Calculated properties

Within r²SCAN+rVV10, the (0001) surface of α-quartz SiO2 at 9.7 F nm⁻², after substitution of 1.4 O nm⁻² by 2 F apiece (cell area 1.44 nm²) (remark: from a provisional projection) is found to have an ICOHP(F-Si), mean for added F bonded to 1 Si of -9.19 eV and a ⟨ICOBI⟩(F–Si), added F, CN_Si = 1 of 0.68.
initially bare Si(111)-(2×2) adatom–rest-atom surface after adsorption of 5.9 HF per nm² (cell area 1.53 nm²) was studied in r²SCAN+rVV10 (remark: a rebuilt layer, which a real surface needn't reach; from a provisional projection), where its ICOHP(F-Si), mean for added F bonded to 1 Si equals -8.69 eV and its ⟨ICOBI⟩(F–Si), added F, CN_Si = 1 equals 0.69.